Compound & Space group & Theory & Result \\
\hline
tetragonal BaMnGa$_{2}$Ge & P4/mmm & r2SCAN meta-GGA & real relative permittivity (n² − k²) at 633 nm 6.1; Im(ε) at 633 nm 22 \\
rhombohedral Zr$_{6}$CON$_{2}$ & R3 & r2SCAN meta-GGA & avg. Im ε$_{inter}$ for λ from 800 to 2500 nm 32 \\
monoclinic Zr$_{2}$Nb & C2/m & r2SCAN meta-GGA & 46 component of the elastic stiffness tensor in Voigt notation 1.9 GPa \\
hexagonal Ba$_{5}$Al$_{5}$Sn & P$\bar{6}$m2 & r2SCAN meta-GGA & dip position in the reflection spectrum 500 nm; dip reflectance 45 % \\
trigonal ordered Ta$_{0.5}$Nb$_{1.5}$GaC & P3m1 & r2SCAN meta-GGA & plasma frequency 4.60 eV; Fermi-surface rms average of v$_{F}$ 5.29 ×10⁵ m/s; interconnect figure of merit ρλ 13.5 ×10⁻¹⁶ Ω m²; minimum plasma energy ħω_p 2.75 eV; maximum Drude plasma frequency 5.29 eV; ρ$_{0λ}$ along the best axis 10.6 ×10⁻¹⁶ Ω m² \\
hexagonal Hf$_{6}$Sn$_{2}$P & P$\bar{6}$2m & r2SCAN meta-GGA & principal EFG component V$_{zz}$ at the Sn site 8.08 ×10²¹ V/m²; tin electric field gradient (EFG) asymmetry parameter 0.00; principal EFG component V$_{zz}$ at the P site -2.46 ×10²¹ V/m²; phosphorus electric field gradient (EFG) asymmetry parameter 0.00 \\
cubic CsBC$_{3}$BrF$_{9}$ & P2$_{1}$3 & r²SCAN shifted to the HSE06 gap & absorption threshold for vertical transitions at α = 10 μm⁻¹ 8.97 eV; absorption coefficient at 589 nm from direct transitions 0.00 per μm; ideal PCE at 0.5 μm absorber thickness (direct transitions only) 0.0 % \\
tetragonal AgAu$_{2}$InTe$_{4}$ & I$\bar{4}$2m & r²SCAN+rVV10 & 11 component of the elastic stiffness tensor in Voigt notation 58.0 GPa; 12 component of the elastic stiffness tensor in Voigt notation 53.0 GPa; 13 component of the elastic stiffness tensor in Voigt notation 52.9 GPa; 33 component of the elastic stiffness tensor in Voigt notation 64.6 GPa; 44 component of the elastic stiffness tensor in Voigt notation 12.9 GPa; 66 component of the elastic stiffness tensor in Voigt notation 11.3 GPa \\